{"compound": "Co5Zr", "space_group": "P6/mmm, #191", "method": "r²SCAN", "lowest Γ-point phonon frequency excluding acoustic modes (imaginary reported as negative) [cm^-1]": -165.7}
{"compound": "BeCd6Te7", "space_group": "R3m, #160", "method": "MACE-MPA-0 (machine-learned potential)", "lowest Γ-point phonon frequency excluding acoustic modes (imaginary reported as negative) [cm^-1]": 15.71}
{"compound": "ZnPdNiLa2", "space_group": "Imm2, #44", "method": "MACE-MPA-0 (machine-learned potential)", "lowest Γ-point phonon frequency excluding acoustic modes (imaginary reported as negative) [cm^-1]": 58.59}
{"compound": "In4CuAg2", "space_group": "C2/m, #12", "method": "PET-OMat-S (machine-learned potential)", "lowest Γ-point phonon frequency excluding acoustic modes (imaginary reported as negative) [cm^-1]": 41.03}
{"compound": "InCd3", "space_group": "Pm-3m, #221", "system": "+1.6% biaxial strain in the (001) plane", "method": "GGA-PBEsol", "lowest Γ-point phonon frequency excluding acoustic modes (imaginary reported as negative) [cm^-1]": 55.15}
{"compound": "silver hydrogen fluoride", "space_group": "P63/mmc, #194", "method": "Hartree-Fock", "lowest Γ-point phonon frequency excluding acoustic modes (imaginary reported as negative) [cm^-1]": -280.8}
{"compound": "Co2LaGe2", "space_group": "I4/mmm, #139", "method": "PET-OMat-S (machine-learned potential)", "lowest Γ-point phonon frequency excluding acoustic modes (imaginary reported as negative) [cm^-1]": 123.4}
{"compound": "ZnRu3Mn2", "space_group": "P-3m1, #164", "method": "PET-OMat-S (machine-learned potential)", "lowest Γ-point phonon frequency excluding acoustic modes (imaginary reported as negative) [cm^-1]": 82.17}
{"compound": "Nb4Ru5Ag", "space_group": "C2/m", "method": "GGA-PBEsol", "lowest Γ-point phonon frequency excluding acoustic modes (imaginary reported as negative) [cm^-1]": 75.46}
{"compound": "C28H12F4N4O2S2", "space_group": "P-1", "system": "at 3 GPa", "method": "PET-MAD-S 1.6+D3(BJ) (machine-learned potential)", "lowest Γ-point phonon frequency excluding acoustic modes (imaginary reported as negative) [cm^-1]": 61.49}
{"compound": "Hf3CrSc3N8", "space_group": "R-3m, #166", "method": "MACE-MPA-0 (machine-learned potential)", "lowest Γ-point phonon frequency excluding acoustic modes (imaginary reported as negative) [cm^-1]": 81.13}
{"compound": "In2Cu2NiAuHf2", "space_group": "P-4m2, #115", "method": "GGA-PBEsol", "lowest Γ-point phonon frequency excluding acoustic modes (imaginary reported as negative) [cm^-1]": 49.34}